[r²SCAN] Sc6PN2S3 (C2/m, no. 12): enthalpy of formation = -2.00 eV atom⁻¹
[r²SCAN] Ca4Ag2Ga (R-3m, no. 166): enthalpy of formation = -0.29 eV atom⁻¹
[r2SCAN+rVV10] Ba2HfS4 (Pnma, no. 62): enthalpy of formation = -2.16 eV atom⁻¹
[r²SCAN] Si (P2_1/m, no. 11): enthalpy of formation = 0.04 eV atom⁻¹
[r²SCAN] HfMoSn (I4mm, no. 107): enthalpy of formation = -0.18 eV atom⁻¹
[r²SCAN] Co8Ga (I4/mmm, no. 139): enthalpy of formation = -0.02 eV atom⁻¹
[r2SCAN+rVV10] RbUS4 (C2/c, no. 15): enthalpy of formation = -1.26 eV atom⁻¹
[r2SCAN+rVV10] HgAs2 (C2/m): enthalpy of formation = 0.02 eV atom⁻¹
[r2SCAN+U] TlMn3O8 (C2/m): enthalpy of formation = -1.27 eV atom⁻¹
[r²SCAN] CaYRh4 (F-43m, no. 216): enthalpy of formation = -0.63 eV atom⁻¹
[r2SCAN+U+rVV10] Cs2MnI6 (Fm-3m, no. 225): enthalpy of formation = -1.05 eV atom⁻¹
[r²SCAN] LaCeO2Se (P3m1, no. 156): enthalpy of formation = -3.35 eV atom⁻¹
[r2SCAN+U+rVV10] Rb6MnCl8 (Fm-3m, no. 225): enthalpy of formation = -2.10 eV atom⁻¹
[r²SCAN] Sc6Sn2O (P-3m1): enthalpy of formation = -1.16 eV atom⁻¹
[r²SCAN] La4RuRh (C2/c, no. 15): enthalpy of formation = -0.44 eV atom⁻¹
[r2SCAN+U] Zn2CoF6 (C2/c, no. 15): enthalpy of formation = -2.44 eV atom⁻¹
[r²SCAN] MgRh6Al5 (Immm, no. 71): enthalpy of formation = -1.11 eV atom⁻¹
[r2SCAN+rVV10] TlIn2PuI6 (R3, no. 146): enthalpy of formation = -0.86 eV atom⁻¹
[r²SCAN] CuRhVS4 (Imma, no. 74): enthalpy of formation = -0.79 eV atom⁻¹
[r²SCAN] Y3CoIn (P-1, no. 2): enthalpy of formation = -0.27 eV atom⁻¹
[r²SCAN] ScRuAl (Imma): enthalpy of formation = -0.65 eV atom⁻¹
[r²SCAN] ScMgPt2Ga2 (P-3m1): enthalpy of formation = -0.93 eV atom⁻¹
[r²SCAN] Cr3Al (Pm-3n, no. 223): enthalpy of formation = 0.01 eV atom⁻¹
[r²SCAN] YRhIr2B2 (Cmmm, no. 65): enthalpy of formation = -0.77 eV atom⁻¹